When LiMnAs (P4/nmm) is calculated with DFT (r2SCAN), the electron effective mass m* is 0.75 m0.
We ran DFT (r2SCAN) on triclinic silver(I) dichromate (P1̄) and found that its electron effective mass m* is 4.50 m0.
We ran DFT (r2SCAN) on monoclinic MgTa₂(P₂O₇)₃ (P2₁/c) and found that its electron effective mass m* is 6.80 m0.
We ran DFT (r2SCAN) on cubic Ru₂CrSi (Fm3̄m) and found that its electron effective mass m* is 1.30 m0.
We ran r2SCAN+rVV10 on monoclinic OsBr₆Cl₂ (P2₁/c) and found that its electron effective mass m* is 2.20 m0.
When orthorhombic Al₁₀Ge₂O₁₉ (Cmc2₁) is calculated with DFT (r2SCAN), the electron effective mass m* is 0.72 m0.
We ran r2SCAN+rVV10 on orthorhombic KNa₅Se₃ (Cmcm) and found that its electron effective mass m* is 0.27 m0.
When orthorhombic Cr₂O₂ClF (Pmm2) is calculated with r2SCAN+U+rVV10, the electron effective mass m* is 2.10 m0.
When rhombohedral In₄B₆O₁₅ (R3) is calculated with DFT (r2SCAN), the electron effective mass m* is 0.56 m0.
When tetragonal Cs₂CdCrCl₆ (I4/mmm) is calculated with r2SCAN+U+rVV10, the electron effective mass m* is 0.69 m0.
When trigonal CaGeIrO₆ (P3̄1c) is calculated with DFT (r2SCAN), the electron effective mass m* is 2.00 m0.
We ran DFT (r2SCAN) on monoclinic RbNpGeO₅ (C2/c) and found that its electron effective mass m* is 6.60 m0.
We ran DFT (r2SCAN) on tetragonal Ac₂RuO₅ (I4/m) and found that its electron effective mass m* is 1.60 m0.
When monoclinic PaO(PO₄) (C2/c) is calculated with DFT (r2SCAN), the electron effective mass m* is 39.00 m0.
We ran DFT (r2SCAN) on monoclinic Na₂ZnB₂O₅ (C2/c) and found that its electron effective mass m* is 0.53 m0.
We ran r2SCAN+U+rVV10 on monoclinic In₂CrF₅ (C2/m) and found that its electron effective mass m* is 1.40 m0.